Computed values

crystal  space group  case  theory  density of electronic states g(E) within roughly 0.2 eV on either side of the Fermi level [states/eV per atom]  DOS spin polarization near E_F [%]  largest single-site spin moment (m_max) [μB]
Rh3CoGa4  P4/mmm  (110) surface, 4.2 Å film  PBEsol  0.910  -34.04  1.127